Lu₂MoO₆ [C2/c] / r2SCAN / net magnetic moment 0.00 μB per atom
Sb₂Te₂S [R3̄m], temperature: 600, bands: hse06 / Boltzmann transport with scattering in proportion to the density of states (r²SCAN's bands fitted to HSE06's, with spin-orbit coupling) / Seebeck coefficient without doping at 600 K, with scattering in proportion to the density of states 145 μV/K
monoclinic strontium metaniobate / G0W0 from r²SCAN / complexity factor of the electrons by G0W0 1.5 / electron mass by G0W0, in the lightest direction 0.98 mₑ / electron mass by G0W0, in the heaviest direction 5.41 mₑ / assured complexity factor of the electrons by G0W0 1.5 / assured density-of-states mass of the electrons by G0W0 2.17 mₑ
ScAsO₃ [Pnma] / r²SCAN, of the electrons alone, at long wavelengths / birefringence 0.093 / refractive index 2.215
ZrSnSe₄ [P2/m] / HSE06 / net magnetic moment 0.00 μB per atom
CuMgInTe₃ [C222₁], temperature: 300 / r2SCAN / lattice thermal conductivity along c at 300 K by the Boltzmann equation in r2SCAN 7.38 W/(m K)
BiSb₂Se₄(011) surface [Cmcm] / r²SCAN+rVV10 / surface energy 0.27 J/m²
ScCrSbO₆ [Cc] / r²SCAN+U / largest atomic moment 1.73 μB / magnetisation 0.23 T / lead of parallel spins over the best other order 3 meV per magnetic atom